Simulation summary

r²SCAN run on ordered Ga₀.₆Al₀.₄As (space group C2) finished: volume = 22.8 Å³/atom
r²SCAN+rVV10 run on K2Ra2V3F12 (space group P-3m1) finished: density = 5.44 g/cm³, energy above competing phases = 28 meV/atom, cohesive energy = 5.02 eV/atom
HSE06 run on KAgO₂ (space group Cmcm) finished: computed band gap = 2.66 eV
r²SCAN run on Gd₃Tm₃AuBi₂ (space group P6̄2m) finished: bulk modulus = 64 GPa